{"compound": "a free-standing (010) film of 6 cation layers cut from brookite (Pbca) TiO2", "system": "indexed on a 9.2 × 5.4 × 5.1 Å cell, bare", "method": "r2SCAN+rVV10", "remark": "not checked against measurements; these methods wrongly put other TiO2 phases below rutile", "energy relative to bulk rutile (P42/mnm) [meV per cation]": 297.4, "energy of the parent bulk crystal relative to bulk rutile (P42/mnm) [meV per cation]": -15.8}